DFT results

Task: estimate the optB86b-vdW result for In₄PN₃ in P4̄3m.
Answer: E_f 0.05 eV per atom

Task: estimate the DFT-PBE result for TiZrSr₂O₆ in Pmm2 (keeping the Ba₂ZrTiO₆ lattice).
Answer: average nearest-neighbor distance 2.104 angstrom and average Sr-site bond length (12 nearest neighbors) 2.949 angstrom

Task: estimate the DFT-PBE result for CoPtSi in P6₃/mmc.
Answer: mass density 12.38 g/cm³, average nearest-neighbor distance 2.428 angstrom, lattice parameter along the a axis 3.986 angstrom, lattice parameter c 5.499 angstrom and average Co-site bond length (3 nearest neighbors) 2.301 angstrom

Q: What does DFT-PBE give for AlInO₃ in R3c (-2% (0001) biaxial strain)?
A: The lattice parameter along the a axis is 5.095 angstrom, the lattice parameter c is 13.71 angstrom, the mass density is 6.137 g/cm³, the average nearest-neighbor distance is 1.930 angstrom, the shortest In–neighbor distance in the first coordination shell is 2.105 angstrom and the longest In bond length in the first coordination shell is 2.283 angstrom.